With harmonic transition-state theory on RPBE//rev-vdW-DF2, we obtain for the reaction HF* → F* + H* on Si-terminated tetragonal WSi2(112) precovered with 16.9 F per nm² (1.24 nm² cell) (remark: the layer has a lower arrangement that the search missed; the surface itself rearranges; may include a further rebuilding of the surface) a log10(sr) at 300 °C, with sr the reactive sticking coefficient without blocking by the layer of -14.9.
With r²SCAN on r²SCAN+rVV10 geometries, we obtain for an unsupported 6-cation-layer ZrO₂ (101) slab cleaved from the tetragonal P42/nmc phase (bare slab with 1 Mg replacing Zr in the second cation layer and 1 oxygen vacancy per 45 Å² in-plane cell, indices in the 3.6 × 3.6 × 5.2 Å basis) (remark: the same calculation in r2SCAN+rVV10 missed its lab check; the doped film is only metastable with the dopants in the middle; includes a rearrangement of a face with the dopants in the middle) a segregation energy from the film center, negative if favorable of -1.013 eV per Mg.
Calculations on Cl on O's site next to Sc on Zr's site in monoclinic ZrO2 in P21/c (charge -1, spin 1/2, on the O site with 3 Zr at a mean 2.09 Å, about C1 symmetry, nucleus: Zr with 7 O at 2.03 to 2.30 Å, 4.0 Å from the atom with the most spin) with DD-PBE0 on HSE06 geometries yield a Voronoi spin population of the atom of 0.024 electrons.
With RPBE//rev-vdW-DF2, we obtain for the reaction TaBr5(g) + 4/3 (CH3)2NNH2(g) → TaN(s) + CH3NCH2(g) + 2/3 HCN(g) + 5 HBr(g) (remark: this method missed its lab check, putting depositions too far uphill) a ΔEel for the reaction of 2.79 eV, a ΔG at 200 °C with each gas at 1 bar of -0.78 eV, a ΔG at 300 °C with each gas at 1 bar of -1.38 eV and a ΔG at 400 °C with each gas at 1 bar of -1.97 eV.